First-principles data

[LAK ΔSCF on r²SCAN geometries] InGaZnO4 (amorphous), O atom (neighbours Ga at 1.89 Å (which has 4 O), Zn at 1.96 Å (4 O), Zn at 1.99 Å (4 O), Zn at 2.00 Å (4 O)), defect-free, melt-quenched sample 6 (remark: not checked against measurements; a learned potential made the glass): O 1s chemical shift in binding energy, referenced to the average of all O sites in the defect-free film = 0.86 eV
[PBEsol ΔSCF on r²SCAN+rVV10 geometries] OH-terminated α-cristobalite SiO2(101) bearing 4.9 single Si–OH groups per square nanometer, O atom (in C6H15HfO3; bonded to H and Hf; accepting an H bond from O) of the adsorbed product of the step O-Hf(OiPr)3* + H2O → O-Hf(OH)(OiPr)2* + iPrOH (earlier: Hf(OiPr)4 monomer binds at O-H and loses OiPr as iPrOH), surface concentration Γ = 0.61 nm⁻² (remark: not checked against measurements; the product may have lower forms): O 1s binding energy shift relative to O bonded to 2 H in gas-phase H2O = -2.26 eV
[HSE06 ΔSCF on r²SCAN+rVV10 geometries] hydroxylated α-Al2O3(0001) slab carrying 15.3 bridging OH groups per square nanometer of surface, O atom (in C8H10O2Ru; bonded to C; one of 2 alike) of the adsorbed product of the step Ru(dmbd)(CO)3 → Ru(dmbd)(CO)2* + CO (dmbd = 2,3-dimethylbutadiene), surface concentration Γ = 0.73 nm⁻² (remark: not checked against measurements; the product may have lower forms): core-level O 1s binding-energy shift (relative to O bonded to C in gaseous Ru(dmbd)(CO)3) = -1.45 eV
[LAK ΔSCF on r²SCAN geometries] amorphous In-Ga-Zn-O (In:Ga:Zn = 1:3:2), O atom (neighbours Ga at 1.81 Å (which has 4 O), In at 2.11 Å (5 O), In at 2.24 Å (6 O)), defect-free, melt-quenched sample 4 (remark: not checked against measurements; a learned potential made the glass): O 1s chemical shift in binding energy, referenced to the average of all O sites in the defect-free film = -0.65 eV
[PBEsol ΔSCF on HSE06 geometries] amorphous Al2O3 on amorphous InGa3Zn2O8, O atom (bonded to 1 Al at 1.75 Å, 1 Ga at 1.85 Å and 1 Zn at 1.97 Å; 3.9 Å from the defect's centre; 0.2 Å into the amorphous InGa3Zn2O8 from the interface) at an O vacancy with added 2 H (charge +2; 0.9 Å into the amorphous InGa3Zn2O8 from the interface) in a stack (remark: atoms' shifts narrowly missed their lab check; one small model of the interface; includes a wider rearrangement of the stack): defect-induced shift in the O 1s binding energy of the same atom = 0.03 eV, O 1s initial-state shift referenced to the same atom without the defect = 0.04 eV, final-state term of ΔE_B(O 1s) relative to the same atom in the defect-free model = -0.01 eV
[r²SCAN ΔSCF] anatase TiO2 in I41/amd, Mg on Ti's site next to a vacancy of O, charge 0, atom: O with 2 Ti at 1.88 Å and 1 Mg at 2.01 Å, 2.0 Å from the defect (remark: such values missed their lab check): change in oxygen 1s binding energy from its perfect-crystal value = -0.33 eV, initial-state contribution to the O 1s core-level shift relative to the perfect crystal = -0.46 eV, final-state relaxation contribution to the O 1s BE shift from the perfect-lattice value = 0.13 eV
[HSE06 ΔSCF] SiO2/Si(110) stack (structure 2), O atom (bonded to 1 Si at 1.53 Å; 0.0 Å from the defect's centre; 3.6 Å into the amorphous SiO2 from the interface) at an O dangling bond (backed by one Si) (charge -1; 3.6 Å into the amorphous SiO2 from the interface) in a stack (remark: atoms' shifts narrowly missed their lab check; one small model of the interface): ΔBE(O 1s) vs. the interior mean of defect-free amorphous SiO2 = -4.97 eV
[PBEsol ΔSCF on r²SCAN+rVV10 geometries] amorphous HfO2 surface with OH at an areal density of 6.7 nm⁻², O atom (bonded to C, and to Hf of the surface) of intact adsorbed tBuCOOH, surface concentration Γ = 0.84 nm⁻² (remark: not checked against measurements; one small patch, and a learned potential made the glass; at best metastable, as a reacted form is lower): core-level O 1s binding-energy shift (relative to O bonded to C in gaseous tBuCOOH) = -0.85 eV
[r²SCAN ΔSCF] A-type La2O3, N atom occupying an O lattice site, charge -1, on the O site with 4 La at 2.37 to 2.45 Å, atom: O with 6 La at 2.65 to 2.81 Å and 1 N at 3.24 Å, 3.2 Å from the defect (remark: such values missed their lab check): O 1s binding energy shift with respect to the corresponding site in the pristine bulk = -0.13 eV, O 1s XPS chemical shift vs. the mean of all oxygen sites in the defect-free crystal = -0.39 eV, initial-state contribution to the O 1s core-level shift relative to the same site in the perfect crystal = -0.13 eV, final-state contribution to the O 1s core-level shift relative to the same site in the perfect crystal = 0.00 eV
[HSE06 ΔSCF on r²SCAN geometries] bixbyite In2O3, Se atom occupying an O lattice site, charge +2, atom: O with 1 Se at 1.84 Å and 2 In at 2.26 Å, 1.8 Å from the defect (remark: such values missed their lab check): change in oxygen 1s binding energy from its perfect-crystal value = 2.26 eV
[PBEsol ΔSCF on r²SCAN geometries] beta-Si3N4 in P6_3/m, defect pair of O in an interstitial position and an O atom occupying a N lattice site, charge -3, on the N site with 3 Si at 1.73 to 1.74 Å, atom: O with 3 Si at 1.72 to 1.82 Å and 1 N at 2.18 Å, part of the defect (remark: such values missed their lab check): O 1s core-level shift with respect to O_N in the +1 charge state = -4.56 eV
[r²SCAN ΔSCF] amorphous In-Ga-Zn-O (In:Ga:Zn = 2:2:1), O atom (neighbours Ga at 1.86 Å (which has 4 O), In at 2.10 Å (5 O), In at 2.13 Å (6 O)), defect-free, melt-quenched sample 5 (remark: not checked against measurements; a learned potential made the glass): O 1s chemical shift in binding energy, referenced to the average of all O sites in the defect-free film = -0.12 eV
[r²SCAN ΔSCF on r²SCAN+rVV10 geometries] Mo(110), with half a layer of O in threefold hollows (2×1), O atom (in CH3O3S; bonded to S, and to 2 Mo of the surface) of reacted MeSO3H (split into CH3O3S (on Mo) and H (on O)), coverage 0.89 per nm² (remark: not checked against measurements; other products may be lower): core-level O 1s binding-energy shift (relative to O bonded to S in gaseous MeSO3H, after adding the adsorbate-free surface's work function) = -0.73 eV, initial-state part of the O 1s shift (relative to O bonded to S in gaseous MeSO3H, after adding the adsorbate-free surface's work function) = 2.27 eV, final-state (screening) part of the O 1s shift (relative to O bonded to S in gaseous MeSO3H, after adding the adsorbate-free surface's work function) = -3.00 eV
[PBEsol ΔSCF on HSE06 geometries] HfO2/SiO2 gate stack on Si0.75Ge0.25(001) biaxially strained to Si, O atom (bonded to 1 Si at 1.59 Å and 1 Hf at 2.01 Å with an angle of 160°; 0.1 Å into the amorphous HfO2 from the SiO2/HfO2 interface nearest the channel's lower face) in a stack (remark: atoms' shifts narrowly missed their lab check; one small model of the interface; the alloy is an ordered stand-in; includes this model's interface dipole): O 1s CLS (ref. mean BE inside a-SiO2 on the upper channel surface) = -0.96 eV, O 1s core-level shift in the initial-state approximation, relative to the average for atoms inside the amorphous SiO2 covering the top face of the channel = -0.41 eV, core-hole screening component of the oxygen 1s XPS shift from the mean peak position inside the amorphous SiO2 covering the channel's top face = -0.55 eV
[LAK ΔSCF on r²SCAN geometries] amorphous Ga-Zn oxide (Ga:Zn = 5:1), O atom (neighbours Ga at 1.82 Å (which has 5 O), Zn at 1.89 Å (4 O), Zn at 1.99 Å (3 O); 2.48 Å from the defect) at an O vacancy (charge 0; the missing O was bonded to 2 Ga and 2 Zn; nearest metals Zn at 1.6 Å, Ga at 1.6 Å, Zn at 2.2 Å, Ga at 2.3 Å and Ga at 3.2 Å) (remark: not checked against measurements; a learned potential made the glass): O 1s chemical shift in binding energy, referenced to the average of all O sites in the defect-free film = -1.39 eV